DFT results

Task: estimate the r2SCAN+rVV10 result for the 4-cation-layer free-standing (100) slab of C2/m θ-Al2O3 (pristine surface, indexed using lattice parameters 11.8, 2.9 and 5.6 Å) (remark: not checked against measurements; the k-mesh can miss a band edge).
Answer: ionisation energy I (mean of top and bottom faces) 7.23 eV, χ (mean of both faces) 1.98 eV and theoretical Eg (counting any surface states) 5.26 eV

Q: What does r2SCAN+rVV10 give for a free-standing fluorite (Fm-3m) CeO2(100) slab with 6 cation layers (3 H2O adsorbed on each surface per 29 Å² cell) (remark: the same calculation in HSE06 missed its lab check; some molecules are loosely bound and turn easily; sensitive to the arrangement of H; the k-mesh can miss a band edge)?
A: The IE from the bulk valence band edge (higher-E_vac face) is 7.01 eV and the ionization energy from the bulk VBM at the surface with the lower vacuum level is 6.73 eV.

Task: estimate the r2SCAN+rVV10 result for a freestanding (100)-oriented tetragonal ZrO2 (P42/nmc) thin film with a thickness of 8 cation layers ((a, b, c) = (3.6, 3.6, 5.2) Å for indexing, 2:1 F-for-O exchange on both faces, 2 O replaced per face per 37 Å² cell) (remark: the same calculation in HSE06 missed its lab check; the k-mesh can miss a band edge).
Answer: bulk-referenced ionization potential (average of the two surfaces) 9.82 eV

Task: estimate the r2SCAN+rVV10 result for an unsupported 12-cation-layer (011) slab cleaved from ferroelectric o-Hf0.5Zr0.5O2 (Pca21) (P along c, Hf and Zr ordered on alternate planes, 1×2 in-plane supercell, transfer of 1 O²⁻ per 75 Å² from the negative side to the positive side) (remark: the same calculation in HSE06 missed its lab check; the k-mesh can miss a band edge).
Answer: bulk-referenced ionization potential of the positively polarized surface 6.37 eV and ionisation energy I from bulk Ev at the surface with negative bound charge 6.37 eV

Q: What does one-shot HSE06 on r2SCAN+rVV10 orbitals and geometries give for a free-standing α-Ga2O3(11-20) slab (corundum, R-3c) with 6 cation layers (2 adsorbed H2O per face per 39 Å² surface unit cell, indices based on a 5.0 × 5.0 × 13.4 Å unit cell) (remark: this method missed its lab check; sensitive to the arrangement of H; the k-mesh can miss a band edge)?
A: The bulk-referenced ionization potential (average of the two surfaces) is 7.36 eV.

Q: What does one-shot HSE06 on r2SCAN+rVV10 orbitals and geometries give for an unsupported 6-cation-layer (001) slab cleaved from ferroelectric o-HfO2 (Pca21) (polar axis c, 1×2 cell, with 2 × (OH⁻ added on the positive face and H⁺ added on the negative face), doped with 1 La for Hf and 1 F for O per 52 Å² cell, dopants in the middle layers) (remark: not checked against measurements; sensitive to the arrangement of H; the k-mesh can miss a band edge)?
A: The ionization potential E_vac − E_VBM at the positively polarized surface is 7.68 eV, the ionization energy (IE) at the face with negative polarization charge is 7.72 eV, the electron affinity of the positive polar surface is 2.17 eV, the χ (P⁻ surface) is 2.21 eV and the theoretical Eg (counting any surface states) is 5.51 eV.

Task: estimate the one-shot HSE06 on r2SCAN+rVV10 orbitals and geometries result for a freestanding ZrO2 membrane with (-111) faces and 6 cation layers, derived from the monoclinic P21/c polymorph (bare, doped with 1 La for Zr and 1 interstitial H per 44 Å² cell, dopants in the second cation layer) (remark: not checked against measurements; the k-mesh can miss a band edge).
Answer: ionization potential (IP) at the face nearest the dopants 7.82 eV, IE (face away from the dopants) 7.20 eV, E_vac − E_CBM at the surface near the dopants 3.11 eV, electron affinity of the far surface 2.50 eV and theoretical Eg (counting any surface states) 4.70 eV

Task: estimate the one-shot HSE06 on r2SCAN+rVV10 orbitals and geometries result for an unsupported 8-cation-layer (100) slab cleaved from ferroelectric o-HfO2 (Pca21) (polar c axis, coverage of 2 H2O per 25 Å² on each face) (remark: not checked against measurements; sensitive to the arrangement of H; the k-mesh can miss a band edge).
Answer: ionisation energy I (mean of top and bottom faces) 7.07 eV, χ (mean of both faces) 0.77 eV and theoretical Eg (counting any surface states) 6.30 eV

Q: What does one-shot HSE06 on r2SCAN+rVV10 orbitals and geometries give for an unsupported 6-cation-layer (001) slab cleaved from ferroelectric o-Hf0.5Zr0.5O2 (Pca21) (polar axis c, Hf and Zr in alternate planes, 1×2 cell, with 2 × (OH⁻ added on the positive face and H⁺ added on the negative face), doped with 1 Sr for Hf and 1 O vacancy per 53 Å² cell, dopants in the outermost cation layer at the polarization's negative face) (remark: not checked against measurements; sensitive to the arrangement of H; the k-mesh can miss a band edge)?
A: The ionization potential E_vac − E_VBM at the positively polarized surface is 7.50 eV, the ionization energy (IE) at the face with negative polarization charge is 7.29 eV, the electron affinity of the positive polar surface is 2.19 eV, the χ (P⁻ surface) is 1.99 eV and the theoretical Eg (counting any surface states) is 5.31 eV.

Task: estimate the r2SCAN+rVV10 result for a free-standing (100) film of 6 cation layers cut from rutile (P42/mnm) SnO2 (bare) (remark: the same calculation in HSE06 missed its lab check; the k-mesh can miss a band edge).
Answer: bulk-referenced ionization potential (average of the two surfaces) 8.36 eV

Q: What does r2SCAN+rVV10 give for a freestanding HfO2 membrane with (-111) faces and 6 cation layers, derived from the monoclinic P21/c polymorph (In-doped at the slab center, 2 In on Hf sites and 1 oxygen vacancy per 44 Å², unpassivated) (remark: not checked against measurements; the k-mesh can miss a band edge)?
A: The higher of the two faces' vacuum levels minus the valence band edge energy is 6.84 eV, the surface ionization potential on the side where the vacuum level lies lower is 6.72 eV, the depth of the conduction band minimum below the higher of the two surface vacuum levels is 3.78 eV, the electron affinity (EA) on the lower-vacuum-level side is 3.66 eV and the theoretical Eg (counting any surface states) is 3.06 eV.

Task: estimate the r2SCAN+rVV10 result for an unsupported (110) nanosheet of 3 cation layers taken from the Pbcn polymorph of TiO2 (isostructural with α-PbO2) (pristine surface, indexed using lattice parameters 4.5, 5.5 and 4.9 Å) (remark: the same calculation in HSE06 missed its lab check; the k-mesh can miss a band edge).
Answer: bulk-referenced ionization potential (average of the two surfaces) 7.51 eV